| formula | symmetry | system | method | remark | spin-up minus spin-down electron count in the atom's Voronoi cell [electrons] |
|---|---|---|---|---|---|
| monoclinic HfO2 | P21/c | vacancy of Hf, charge -3, spin 1/2, about C1 symmetry, nucleus: Hf with 7 O at 2.05 to 2.25 Å, 4.05 Å from the atom with the most spin | r2SCAN on HSE06 geometries | this charge is never the stable one | 0.007 |
| 4H-carborundum | P6₃mc | complex of F in an interstitial position and a Si vacancy, 4H polytype, charge 0, spin 3/2, on the hexagonal site of Si, about Cs symmetry, nucleus: C with 4 Si at 1.88 to 1.89 Å, 2.87 Å from the atom with the most spin, mean of 2 alike | r2SCAN on HSE06 geometries | a state with opposed spins is lower; not HSE06's ground state | 0.038 |
| c-elemental silicon | - | substitutional vanadium, charge 0, spin 1/2, about D2d symmetry, nucleus: Si with 4 Si at 2.35 to 2.36 Å, 5.98 Å from the atom with the most spin, mean of 8 alike | r2SCAN on HSE06 geometries | the ground state is unsure; sensitive to the k-mesh | -0.004 |
| beta-trisilicon tetranitride | P6₃/m | As-for-N substitution, charge -1, spin 1/2, on the N site with 3 Si at a mean 1.74 Å, about C1 symmetry, nucleus: Si with 3 N at 1.75 to 1.77 Å, 1 As at 2.25 Å and 1 Si at 2.44 Å, with the most spin | DD-PBE0 on HSE06 geometries | this charge is never the stable one | 0.331 |
| α-quartz SiO2 | P3221 | interstitial O, charge +1, spin 1/2, about C1 symmetry, nucleus: Si with 4 O at 1.58 to 1.77 Å, 2.65 Å from the atom with the most spin | DD-PBE0 on HSE06 geometries | - | -0.004 |